DFT results

* Pt4GeSi (space group P4/mmm, no. 123): r2SCAN formation enthalpy -0.6 eV atom⁻¹
* MgSc2Ru (space group P4/mmm): HSE06 elastic-constant Debye temperature TD 392.9 K
* CdMn2Rh3 (space group P4/mmm, no. 123): PBEsol reflectance at 589 nm 59.10 %, refractive index n (λ = 589 nm) 3.229, optical extinction coefficient at a wavelength of 589 nm 3.701, refractive index n (λ = 193 nm) 1.087, optical extinction coefficient at a wavelength of 193 nm 1.834
* RuCo4Ni (space group Amm2, no. 38): PBEsol N(E) within ~0.2 eV of EF 1.165 states/eV per atom, spin polarisation of the electronic states near the Fermi level -16.60 %, highest spin magnetic moment among all atomic sites 1.686 Bohr magnetons
* AlGaTe2 (space group Cm, no. 8), (001) plane strained biaxially by -1.5%: SevenNet-l3i5+D3(BJ) (machine-learned potential) energy difference ΔE with respect to the unstrained lattice 3.448 meV/atom, ⟨σ∥⟩ (tension positive) -1.199 GPa
* MgVF6 (space group P4/mmm, no. 123), P4/mmm-type order, 33% pairs of dissimilar atoms: CHGNet 0.3.0 (machine-learned potential) E − E(Fm-3m ordering) 125.0 meV/atom
* In3Ga4P3Sb4 (space group R3m, no. 160), +1.5% [0001] uniaxial strain: r2SCAN mean ε_trans -0.321 %
* Ag2CuIn (space group P3m1, no. 156), at 4 GPa: WC (remark: doubtful) N(E) within ~0.2 eV of EF 0.260 states/eV per atom
* LaGa2 (space group P6/mmm, no. 191), under biaxial strain of -3.6% in the (11-20) plane, other dimensions fixed: r2SCAN (remark: without LO-TO splitting) maximum zone-center phonon frequency (no LO-TO splitting) 275 cm-1
* RbLiGeF6 (space group P312): WC (remark: doubtful: it includes the strain energy of another functional's geometry) formation enthalpy -2.7 eV atom⁻¹
* gadolinium orthovanadate (space group I4_1/amd, no. 141), uniaxial strain ∥ [001]: -2.4%, transverse dimensions constant: HSE06 computed energy gap 4.5 eV
* ZnGeIn2O5 (space group P3m1): LDA (remark: doubtful) mh* (harmonic average over directions) 1.514 m_e
* Na2TlPTe4 (space group I-42m, no. 121): MS2 CBM effective mass 0.52 m_e
* Hf2FeIn (space group P4/mmm, no. 123): PET-OMat-S (machine-learned potential) frequency of the lowest Γ-point optical mode (negative values denote imaginary frequencies) 68.94 cm-1
* B8 beryllium selenide: GLLB-SC mh* (harmonic average over directions) 0.400 m_e
* cubic germanium(II) telluride: PBEsol computed energy gap 0.2 eV; vs experiment: GeTe (amorphous): optical gap 0.52 eV (298 K, photon energy where absorption coefficient is 100 cm-1)